H interstitial close to the Si(110)/SiO2 interface, 0.1 Å into the Si from interface 2, bonded to 2 Si at charge +1, bonded to 1 Si at charge -1 by TASK (remark: one site in one model; a metastable level in HSE06; its depth differs with its charge; the same calculation in HSE06 missed its lab check) → ε(+1/0) − E_VBM, Si 0.73 eV
H interstitial close to the Si(001)/HfO2 interface, 0.3 Å into the Si from interface 1, the upper (001) face of Si against HfO2, bonded to 1 O at charge +1, bonded to 2 Hf at charge -1 by HISS (remark: one site in one model; one charge is only metastable; a lower state of another sort isn't counted; its depth differs with its charge; the same calculation in HSE06 missed its lab check) → ε(+1/0) − E_VBM, Si 3.47 eV, ε(0/-1) − E_VBM, Si -0.13 eV
an N dangling bond (backed by two Si) near the interface of Si3N4 on Si(001), 0.4 Å into the amorphous Si3N4 from interface 1 by r2SCAN (remark: one site in one model; one charge is only metastable; the defect moves or rebonds away from this site; the same calculation in HSE06 missed its lab check) → ε(+1/0) − E_VBM, Si -0.05 eV
threefold-coordinated Si atom (Si_3≡Si•) near the interface of Al-doped HfO2/SiO2 on Si(001), 0.7 Å into the Si from interface 4, the lower (001) face of Si against SiO2 by HSE06 (remark: one site in one model; this method failed its lab check) → ε(+1/0) − E_VBM, Si 0.08 eV, CTL (+1/0) depth below the Si CBM 1.05 eV, defect level (+1/0) above E_V of a-HfO2 3.64 eV, CTL (+1/0) depth below the a-HfO2 CBM 1.92 eV, defect level (+1/0) above E_V of a-SiO2 3.89 eV, CTL (+1/0) depth below the a-SiO2 CBM 3.58 eV
V_Si near the interface of Si0.75Ge0.25 grown pseudomorphically on Si(001), 4.8 Å into the Si from interface 1, at a site bonded to 4 Si by HSE06 (remark: one site in one model; this method missed its lab check) → ε(-1/-2) − E_VBM, Si 0.88 eV, CTL (-1/-2) depth below the Si CBM 0.25 eV
a Si dangling bond (backed by two Si and one O) near the interface of Hf0.5Zr0.5O2/SiO2 on Si(001), 0.6 Å into the Si from interface 1, the upper (001) face of Si against SiO2 by HISS (remark: one site in one model; one charge is only metastable; the same calculation in HSE06 failed its lab check) → ε(0/-1) − E_VBM, Si 1.69 eV
an O vacancy near the interface of ZrO2/SiO2 on Si(001), 2.2 Å into the amorphous SiO2 from interface 1, the upper (001) face of Si against SiO2, at a site bonded to 2 Si by HSE06 (remark: one site in one model; one charge is only metastable; not converged with the cell's size; this method missed its lab check) → ε(+1/0) − E_VBM, Si -0.96 eV, CTL (+1/0) depth below the Si CBM 2.08 eV, defect level (+1/0) above E_V of a-SiO2 2.83 eV, CTL (+1/0) depth below the a-SiO2 CBM 4.64 eV, defect level (+1/0) above E_V of a-ZrO2 2.13 eV, CTL (+1/0) depth below the a-ZrO2 CBM 2.93 eV
O vacancy with added 2 H near the interface of Al2O3 on Si(001), 0.2 Å into the amorphous Al2O3 from interface 1, the upper (001) face of Si against Al2O3 by TASK (remark: one site in one model; one charge is only metastable; the passivant doesn't stay bonded at the defect; includes a wider rearrangement of the stack; its depth differs with its charge; the same calculation in HSE06 missed its lab check) → ε(+2/0) − E_VBM, Si -0.43 eV